Calculated properties

| compound | case | method | remark | result |
|---|---|---|---|---|
| Ge(110) with every top Ge atom bearing a single H | etch step (*Ge)(*GeH)GeF2 + F(g) → (*GeH)GeF3 + *Ge• (F• breaking the Ge-Ge back bond; once the site has reacted with 1 HF), 1.36 nm² surface cell | r2SCAN+rVV10 | this method missed its lab check on barriers; no saddle was found; semilocal DFT tends to lower or remove radicals' barriers | activation energy from the initial state 0.00 eV |
| a-SiO2 at a surface coverage of 4.1 OH/nm² | reaction O-H* + MgCp2 → O-Mg(C5H5)* + CpH (first ligand exchange), 1.45 nm² supercell | HSE06-D3(BJ)//r2SCAN+rVV10 | not checked against measurements; a ligand has slipped in that state; one patch of a glass that a learned potential made; the reference surface relaxed to a lower form | energy of adsorption of the unreacted species (exothermic taken as negative) -1.16 eV |
| 4H-silicon carbide | substitutional beryllium on the silicon site, 4H polytype, charge state 0, S = 1, hexagonal Si site, approximately Cs symmetry | PBEsol on HSE06 geometries | such values missed their lab check; not corrected for spin contamination | spin-spin contribution to the zero-field splitting D 1406 MHz; magnitude of the spin-spin contribution to the fine-structure parameter E 158 MHz |
| amorphous indium gallium zinc oxide with an atomic ratio of In:Ga:Zn = 1:2:1 | O atom (of a hydroxyl; neighbours Ga at 1.90 Å (which has 4 O), In at 2.27 Å (6 O), In at 2.60 Å (6 O); H at 0.973 Å; 0.97 Å from the defect) at interstitial H (charge -1; as a hydroxyl; nearest metals Ga at 2.5 Å, In at 2.7 Å, In at 3.0 Å, Ga at 3.1 Å and Zn at 3.1 Å) | DFT (r2SCAN) | such values missed their lab check; a learned potential made the glass; it may ionize in a larger cell; metals trap two of the electrons, and in HSE06 such forms are almost never as stable as charge +1 | C_Q(¹⁷O) -6.36 MHz; electric field gradient asymmetry parameter 0.73 |
| c-silicon | complex formed by substitutional gold and substitutional boron, total spin moment of 1 μB in the +1 charge state and 2 μB in the 0 charge state | DFT (r2SCAN) | the spin is unsure | ΔQ (+1/0) 0.90 amu^½ Å; peak atomic displacement for the +1/0 charge-state pair 0.05 Å |
| w-aluminum nitride | complex formed by substitutional zirconium on the aluminum site and substitutional zirconium on the aluminum site, charge -1, spin 1/2, about Cs symmetry, nucleus: Al with 4 N at 1.80 to 1.92 Å, 3.2 Å from the atom with the most spin, mean of 2 alike | hybrid DFT (HSE06) | the isotropic part lacks core polarization | a_iso(²⁷Al) 22.4 MHz; ²⁷Al dipolar hyperfine coupling b (A∥ = a_iso + 2b) 1.41 MHz |
| gas-phase dissociative ionization e⁻ + Hf(OMe)4(PMe3) → Hf(OMe)3(PMe3) + OCH3⁺ (rearranged) + 2 e⁻ | - | PBE0-D3(BJ)//ωB97X-D3(BJ) | not checked against measurements | thermochemical reaction threshold ΔE(0 K) 12.14 eV |
| SiH3CH3* → SiH2CH3* + H* on O-precovered, Si-terminated Mo3Si(110) (17.0 O/nm²) | surface cell area 1.35 nm² | harmonic transition-state theory on optB88-vdW//rev-vdW-DF2 | the same calculation in rev-vdW-DF2 missed its lab check on clean surfaces' barriers; the surface itself rearranges; the layer rearranges into a lower form than its reference; it may split as it lands; the layer has a lower arrangement that the search missed; counts from the reactant's rearranged layer; the top may be too high, as its layer is in a higher form than the reactant's; the search may have missed a lower arrangement of the layer; may include a further rebuilding of the surface | log10 of the rate constant of the forward reaction in s⁻¹ at 200 °C 2.9; log10 of the rate constant of the forward reaction in s⁻¹ at 300 °C 4.6; log10 of the rate constant of the forward reaction in s⁻¹ at 400 °C 5.8 |
| amorphous indium zinc oxide with an atomic In:Zn ratio of 1:5 | In atom (bonded to 5 O; to 6 O without the defect; 2.58 Å from the defect) at an O vacancy (charge 0; the missing O was bonded to 1 In and 3 Zn; nearest metals Zn at 1.6 Å, Zn at 2.1 Å, Zn at 2.3 Å, In at 2.6 Å and Zn at 3.3 Å) | DFT (r2SCAN) | such values missed their lab check, which had only other elements; a learned potential made the glass | ¹¹⁵In NMR quadrupolar coupling parameter C_Q 252 MHz; electric field gradient asymmetry parameter 0.50 |
| the aqueous cleavage of the Si-N bond of Si(NHSiH3)2F-NHSiH3 (a cluster model of silicon nitride) by HF with H3O⁺ | 3 further explicit waters, etchant at 1 mol/L, its parts already together, associative path | LC-ωPBE-D3(BJ)/SMD//B3LYP-D4 | this method missed its lab check | Gibbs free energy of the second intermediate (adduct) relative to the separated reactants at 25 °C -19.0 kJ mol⁻¹ |
| a free-standing (001) film of 6 cation layers cut from polar orthorhombic (Pca21) Hf0.5Zr0.5O2 | polar axis c, Hf and Zr in alternate planes, 1×2 cell, with 2 × (OH⁻ added on the positive face and H⁺ added on the negative face), doped with 1 Mg for Hf and 1 O vacancy per 53 Å² cell, dopants in the outermost cation layer at the polarization's negative face | PBEsol on r2SCAN+rVV10 geometries | not checked against measurements; includes a lasting rearrangement of the host | Mg solution energy with rocksalt MgO as source and monoclinic HfO2 as sink -0.248 eV per Mg |
| an O vacancy with added 2 H near the interface of amorphous SiO2 on amorphous InGaZnO4 (model 2) | 3.2 Å into the amorphous InGaZnO4 from interface 1 | DFT (r2SCAN) | one site in one model; the defect moves or rebonds away from this site; a lower state of another sort isn't counted; an unsure charge correction; a lower structure may be missing; the passivant doesn't stay bonded at the defect; not checked against measurements | binding energy, positive = bound, referenced to 2 separate H interstitial atoms 5.0 Å into the amorphous InGaZnO4, at EF = EV(a-InGaZnO4) 0.08 eV; binding energy, positive = bound, referenced to 2 separate H interstitial atoms 5.0 Å into the amorphous InGaZnO4, at EF = E_mid(a-InGaZnO4) 0.08 eV; interstitial-H binding energy (positive if bound) relative to 2 separate H_i 5.0 Å into amorphous InGaZnO4, Fermi energy at the a-InGaZnO4 CBM 0.08 eV |
| amorphous indium gallium zinc oxide with an atomic ratio of In:Ga:Zn = 1:1:4 | O atom (bonded to 1 Ga and 3 Zn; 3.22 Å from the defect) at interstitial H (charge -1; as a hydroxyl; nearest metals Zn at 2.3 Å, Zn at 2.5 Å, Zn at 2.5 Å, Zn at 2.6 Å and Ga at 2.9 Å) | DFT (r2SCAN) | such values missed their lab check; a learned potential made the glass; it may ionize in a larger cell; metals trap two of the electrons, and in HSE06 such forms are almost never as stable as charge +1; includes a lasting rearrangement of the glass | C_Q(¹⁷O) -1.81 MHz; electric field gradient asymmetry parameter 0.78 |
| the aqueous cleavage of the Zr-O bond of Zr(OH)F2-OZr(OH)3 (a cluster model of ZrO2) by water | 3 further explicit waters, in pure water, hydrolysis | ωB97M-V/SMD//B3LYP-D4 | this method missed its lab check; includes the metal's uptake of water; the metal may hold too few waters; forms with a further bridge, which can be much lower, were left out | free energy of the pre-reaction complex with respect to the isolated reactants at 25 °C -107.5 kJ mol⁻¹; ΔG‡ (Zr–O cleavage, 25 °C, vs. separated reactants) -54.5 kJ mol⁻¹; free energy of the product complex with respect to the isolated reactants at 25 °C -67.9 kJ mol⁻¹ |
| h-boron nitride | complex formed by substitutional aluminum on the boron site and substitutional beryllium on the boron site, at the measured lattice, charge 0, spin 1/2, about C1 symmetry, nucleus: N with 1 B at 1.41 Å, 1 Be at 1.59 Å and 1 Al at 1.79 Å, with the most spin | hybrid DFT (HSE06) | - | p contribution to the site's PAW-sphere spin magnetisation 0.477 electrons |
| the reaction Al(CH3)* → Al* + CH3* on Al/Cu-terminated η2-CuAl(001) (axes b < c < a) | - | RPBE//rev-vdW-DF2 | this method puts whole depositions too far uphill | ΔEr (each adsorbed species calculated separately) 0.01 eV |